First-principles data

transition-state theory on rev-vdW-DF2//r2SCAN+rVV10 predicts that the reaction MoO2Cl2 → MoO2Cl* + Cl* at a full inhibitor layer of aniline (bound by aniline → C6H6N* + ½ H2; 3.5 per nm²), less one molecule per cell, on tungsten (110) surface with an ordered (2×1) oxygen adlayer in three-fold hollows at half-monolayer coverage (lateral cell area 1.70 nm², under 10 Pa of gas) (remark: not checked against measurements; an unconfirmed saddle; the product can fall back, so it assumes a further step that takes 1 s; with estimated vibrations) has a log10 of the net turnover frequency in s⁻¹ at 250 °C, neglecting competing reactions of -2.6, a log10 of the net turnover frequency in s⁻¹ at 400 °C, neglecting competing reactions of -1.9 and a log10 of the net turnover frequency in s⁻¹ at 550 °C, neglecting competing reactions of -3.0.

transition-state theory on optB88-vdW//r2SCAN+rVV10 gives the reaction Hf(MeCp)2Me2 → C14H19Hf* + H* (by C-H scission; Hf(MeCp)2Me2 = dimethylbis(methylcyclopentadienyl)hafnium) on bare Cu(111) surface (lateral cell area 1.48 nm², under 10 Pa of gas) (remark: r2SCAN+rVV10 missed its lab check on sticking probabilities; assumes that the H is carried off) a log10 of the net turnover frequency in s⁻¹ at 150 °C, neglecting competing reactions of -5.0, a log10 of the net turnover frequency in s⁻¹ at 250 °C, neglecting competing reactions of -4.1, a log10 of the net turnover frequency in s⁻¹ at 350 °C, neglecting competing reactions of -3.5 and a log10 of the net turnover frequency in s⁻¹ at 450 °C, neglecting competing reactions of -3.0.

transition-state theory on ωB97M-V//r2SCAN+rVV10 predicts that the reaction O-H* + ZrCl4 → O-ZrCl3* + HCl at a full inhibitor layer of butanethiol (bound by BuSH + OH* → C4H9S* + H2O; 3.3 per nm²) on a-HfO2 with a surface OH coverage of 6.7 per nm² (lateral cell area 1.19 nm², under 10 Pa of gas) (remark: not checked against measurements; from a constrained structure, not a true saddle; one patch of a glass that a learned potential made; the separated products may be too high; with estimated vibrations) has a log10 of the net turnover frequency in s⁻¹ at 150 °C, neglecting competing reactions of 2.4, a log10 of the net turnover frequency in s⁻¹ at 250 °C, neglecting competing reactions of 4.0 and a log10 of the net turnover frequency in s⁻¹ at 350 °C, neglecting competing reactions of 4.1.

transition-state theory on rev-vdW-DF2//r2SCAN+rVV10 predicts that the reaction O-H* + Mo(NMe2)4 → O-Mo(NMe2)3* + HNMe2 (Mo(NMe2)4 = tetrakis(dimethylamido)molybdenum) at a full inhibitor layer of bis(dimethylamino)dimethylsilane (bound by SiMe2(NMe2)2 + H* → SiC4H12N* + C2H7N; 2.1 per nm²), less one molecule per cell, on a-SiO2 with a surface OH coverage of 4.1 per nm² (lateral cell area 1.45 nm², under 10 Pa of gas) (remark: not checked against measurements; one patch of a glass that a learned potential made; the reference layer relaxed to a lower form; the slab has a lower form; with estimated vibrations) has a log10 of the net turnover frequency in s⁻¹ at 150 °C, neglecting competing reactions of -2.8, a log10 of the net turnover frequency in s⁻¹ at 250 °C, neglecting competing reactions of -3.0 and a log10 of the net turnover frequency in s⁻¹ at 350 °C, neglecting competing reactions of -3.1.

transition-state theory on rev-vdW-DF2//r2SCAN+rVV10 gives the reaction Y(MeCp)3 → Y(MeCp)2* + MeCp* (Y(MeCp)3 = tris(methylcyclopentadienyl)yttrium) at a full inhibitor layer of aniline (bound by aniline → C6H6N* + ½ H2; 4.5 per nm²), less one molecule per cell, on bare TiN(100) (1.78 nm² cell, gas at 10 Pa) (remark: not checked against measurements; a surface atom is drawn up, over an unknown barrier; from a constrained structure, not a true saddle; the final products' energy is unknown; with estimated vibrations) a log10 of the net turnover frequency in s⁻¹ at 150 °C, neglecting competing reactions of -81.5, a log10 of the net turnover frequency in s⁻¹ at 250 °C, neglecting competing reactions of -66.4 and a log10 of the net turnover frequency in s⁻¹ at 350 °C, neglecting competing reactions of -56.1.

transition-state theory on rev-vdW-DF2//r2SCAN+rVV10 predicts that the reaction Ru(tmm)(CO)3 → C7H5O3Ru* + H* (by C-H scission; Ru(tmm)(CO)3 = tricarbonyl(trimethylenemethane)ruthenium) at a full inhibitor layer of diethyl sulfide (bound by Et2S → C2H5S* + C2H5*; 2.5 per nm²) on bare Ru(0001) surface (lateral cell area 1.57 nm², under 10 Pa of gas) (remark: not checked against measurements; from a constrained structure, not a true saddle; the inhibitors move aside, over an unknown barrier; the top may be a constrained point on the way into the layer; with estimated vibrations) has a log10 of the net turnover frequency in s⁻¹ at 150 °C, neglecting competing reactions of -8.9, a log10 of the net turnover frequency in s⁻¹ at 250 °C, neglecting competing reactions of -7.4 and a log10 of the net turnover frequency in s⁻¹ at 350 °C, neglecting competing reactions of -6.3.